Calculated properties

With r2SCAN+rVV10, we obtain for the band of the torsion of OH bonded to Mo (mixed with the motion of the slab's own bonds; one mode per cell) at the reacting site after the step O-MoCl4* + H2O → O-MoCl3(OH)* + HCl (earlier: MoCl5 binds at O-H and loses Cl as HCl) on α-cristobalite SiO2(101) surface with 4.9 single silanol groups per nm² (in-plane cell area of 1.6 nm²) (remark: not checked against measurements; the product may have lower forms; less sure, as it couples to atoms that were held) an IR intensity per cell from the dynamic dipole normal to the surface of 61 km/mol.